one-shot HSE06 on r2SCAN+rVV10 orbitals and geometries run on isolated slab with 8 metal-atom layers built from bulk ferroelectric Pca21 HfO2 in the (011) orientation, [001] polar axis, 1 N per 37 Å² cell replacing O on the positive side, each paired with one H⁺ added to the negative side (remark: this method missed its lab check; sensitive to the arrangement of H; the k-mesh can miss a band edge) finished: ionisation potential from the bulk valence band maximum at the positively polarised face = 7.21 eV, ionisation energy from the bulk band edge (polarisation's negative face) = 6.92 eV
hybrid DFT (HSE06) run on vacant O site near the interface of (001)-oriented monoclinic HfO2 on amorphous SiO2, 0.5 Å into the monoclinic HfO2 from interface 2, at a site bonded to 2 Hf + 1 Si (remark: one site in one model; this method missed its lab check) finished: vertical level above the valence band of monoclinic HfO2, charge 0 to -1 = 5.97 eV, ionic relaxation energy in charge state -1 after a vertical transition from charge state 0 = 0.78 eV, vertical level above the valence band of monoclinic HfO2, charge -1 to 0 = 4.01 eV, ionic relaxation energy in charge state 0 after a vertical transition from charge state -1 = 1.18 eV, offset ΔQ of the potential energy minima in the configuration coordinate diagram, 0/-1 = 4.9 amu^½ Å
B3LYP-D4/C-PCM run on the first transition state in the aqueous cleavage of the Si-O bond of Si(OSiH3)2Cl-OSiH3 (a cluster model of SiO2) by OH⁻, 3 further explicit waters, etchant at 1 mol/L, associative path; at this point: Si-O forms and H transfer finished: Si–O distance to the leaving group = 1.662 Å, magnitude of the imaginary wavenumber = 146 cm^-1, length of the partially formed Si-O bond = 2.376 Å, entering group–reaction centre–leaving group angle = 179 °
ωB97M-V//ωB97X-D3(BJ) run on gaseous Zr(MeCp)⁻, triplet, anion of: (methylcyclopentadienyl)zirconium (remark: the singlet is spin-contaminated, so the true gap is probably about twice this; spin-contaminated) finished: electronic energy of the singlet state with respect to the triplet state = 0.29 eV
r2SCAN+rVV10 run on Hf adatom on a free-standing 1T-PtS2 monolayer with a nearest-neighbour S divacancy across the layer, one vacancy in the top and one in the bottom face, adsorbed state, 46-atom supercell of the sheet finished: ε_HOMO relative to E_vac on the atom's side = -5.63 eV, lowest unoccupied molecular orbital (LUMO) energy with respect to the vacuum on the atom's side of the sheet = -5.28 eV
scalar-relativistic r2SCAN run on free pair of neutral boron and rhodium atoms, lowest-energy state found, ratio of the interatomic potential to the unscreened nuclear repulsion (remark: not checked against measurements) finished: ratio of the interatomic potential to the unscreened nuclear Coulomb repulsion at 0.4 Å = 0.109, ratio of the interatomic potential to the unscreened nuclear Coulomb repulsion at 0.45 Å = 0.0886, ratio of the interatomic potential to the unscreened nuclear Coulomb repulsion at 0.5 Å = 0.0728, ratio of the interatomic potential to the unscreened nuclear Coulomb repulsion at 0.6 Å = 0.0501, ratio of the interatomic potential to the unscreened nuclear Coulomb repulsion at 0.7 Å = 0.0341, ratio of the interatomic potential to the unscreened nuclear Coulomb repulsion at 0.8 Å = 0.0222
HSE06 ΔSCF on r2SCAN geometries run on In-Ga-Zn oxide (amorphous, 1:3:6 metal atomic ratio), O atom (neighbours Zn at 1.90 Å (which has 4 O), Zn at 1.91 Å (4 O), In at 2.00 Å (4 O); 3.73 Å from the defect) at an O vacancy (charge +2; the missing O was bonded to 1 Ga and 2 Zn; nearest metals Ga at 1.8 Å, Zn at 2.6 Å, Zn at 3.0 Å, Zn at 3.3 Å and Zn at 3.5 Å) (remark: not checked against measurements; a learned potential made the glass; includes a lasting rearrangement of the glass; without the cell's charged background, about 0.2 eV higher per unit of positive charge) finished: EB(O 1s) − ⟨EB(O 1s, defect-free film)⟩ = -0.54 eV
transition-state theory on HSE06-D3(BJ)//r2SCAN+rVV10 run on a-Ta2O5 slab with 4.7 surface OH per nm², reaction [C5H7O2]* + Ru(EtCp)2 → EtCp* + [C5H7O2]Ru(EtCp)* (Ru(EtCp)2 = bis(ethylcyclopentadienyl)ruthenium) at a full inhibitor layer of acetylacetone (enol) (bound by Hacac + OH* → C5H7O2* + H2O; 3.1 per nm²), less one molecule per cell,, 1.27 nm² slab cell, gas phase at 10 Pa (remark: not checked against measurements; a lower path may exist; from a constrained structure, not a true saddle; one patch of a glass that a learned potential made; the constraint may raise the top; the slab has a lower form; with estimated vibrations) finished: log10 of the rate constant from the adsorbed state in s⁻¹ at 250 °C = -32.2
DFT (r2SCAN) run on amorphous In-Zn oxide (In:Zn = 1:3), O atom (bonded to 1 In and 3 Zn; 3.13 Å from the defect) at an O vacancy (charge 0; the missing O was bonded to 2 In and 2 Zn; nearest metals Zn at 1.6 Å, Zn at 1.8 Å, In at 1.9 Å, In at 2.8 Å and Zn at 2.9 Å) (remark: not checked against measurements; a learned potential made the glass; with the core hole its sign may differ) finished: initial-state chemical shift of the O 1s binding energy from its mean in the defect-free film = -0.11 eV, defect-induced initial-state shift in the O 1s binding energy of the same atom = 0.09 eV
PBEsol on rescaled r2SCAN geometries run on Mo2N (I4_1/amd), free-standing 0.43 nm thick (100) film, [001] transport, 2 ML slab, 300 K (remark: not checked against measurements) finished: ballistic electrical conductance per unit width with a rigid -0.2 eV shift of the Fermi level = 4.47 G₀/nm, ballistic electrical conductance per unit width with a rigid -0.1 eV shift of the Fermi level = 5.31 G₀/nm, ballistic electrical conductance per unit width with a rigid +0.1 eV shift of the Fermi level = 5.14 G₀/nm, ballistic electrical conductance per unit width with a rigid +0.2 eV shift of the Fermi level = 5.06 G₀/nm
DFT (PBEsol) run on Ir (Fm-3m), randomly placed Cu atoms on Ir sites, concentration of 2.9 per 100 host sites finished: g(EF), electronic density of states per atom at the Fermi level = 0.90 states/(eV atom)
transition-state theory on HSE06-D3(BJ)//r2SCAN+rVV10 run on H-terminated Si(001)-(2×1) apart from the reaction site, with one Sn atom in the nearest equivalent top-layer site not bonded to the reaction site, reaction SiH2Cl2(g) → SiH2Cl* + Cl* (dissociative adsorption) at the two atoms of one dimer (bare Si and bare Si), surface cell area 2.36 nm² (remark: r2SCAN+rVV10 missed its lab check on barriers) finished: log10 of the number of barrier crossings per second per free site from the gas at 1 Torr, 400 °C = 4.6, log10 of the number of barrier crossings per second per free site from the gas at 1 Torr, 600 °C = 3.9, log10 of the number of barrier crossings per second per free site from the gas at 1 Torr, 800 °C = 3.5, log10 of the number of barrier crossings per second per free site from the gas at 1 Torr, 1000 °C = 3.2
PBEsol ΔSCF on r2SCAN+rVV10 geometries run on clean CoSi2(111) with the surface stacking sequence Si/Co/Si, Cl atom (in C2H6ClSi; bonded to Si) of reacted SiMe2Cl2 (split into C2H6ClSi (on Co) and Cl (on Co and Si)), adsorbate coverage of 0.91 per nm² (remark: not checked against measurements; other products may be lower) finished: core-level Cl 2p3/2 binding-energy shift (relative to Cl bonded to Si in gaseous SiMe2Cl2, after adding the adsorbate-free surface's work function) = -2.28 eV
DFT (r2SCAN) run on wurtzite GaN (P6_3mc), pair made of the H interstitial and a Sn dopant on a Ga site, charge 0, Cs symmetry, local vibrational mode: the 2nd highest of 3 finished: H→D isotope shift of the defect's harmonic vibrational frequency = -349.5 cm^-1, harmonic H/D frequency ratio with the defect's H replaced by D = 1.366
scalar-relativistic r2SCAN run on an isolated pair of neutral S and Pt atoms, lowest electronic state found, spin-unrestricted finished: expectation value of the total spin-squared operator S² at r = 1.3 Å = 2.01, expectation value of the total spin-squared operator S² at r = 1.4 Å = 2.02, expectation value of the total spin-squared operator S² at r = 1.5 Å = 2.02, expectation value of the total spin-squared operator S² at r = 1.6 Å = 2.02, expectation value of the total spin-squared operator S² at r = 1.8 Å = 2.02, expectation value of the total spin-squared operator S² at r = 2 Å = 2.02
ωB97M-V/SMD//B3LYP-D4 run on hydrolytic cleavage of the silicon–oxygen bond of the SiO2 model compound Si(OH)3-OSi(OH)F2 by H3O⁺ in aqueous acid, with 3 extra explicit water molecules and 1 M etchant, via an associative route (remark: this method missed its lab check; probably too high, as the hydronium must stay beside the bond) finished: electronic energy ΔE of the prereaction complex referenced to the free reactants = -51.1 kJ mol⁻¹, electronic energy of TS1 (Si–O bond formation) relative to the isolated reactants = -14.9 kJ mol⁻¹, electronic energy of INT1 (adduct) relative to the isolated reactants = -17.6 kJ mol⁻¹, electronic energy of the second saddle point (H transfer) relative to the separated-reactant asymptote = 20.0 kJ mol⁻¹, electronic energy ΔE of intermediate 2 (adduct) referenced to the free reactants = 18.3 kJ mol⁻¹, electronic energy of the third transition state (Si–O bond breaking with hydrogen transfer) with respect to the isolated reactants = 22.2 kJ mol⁻¹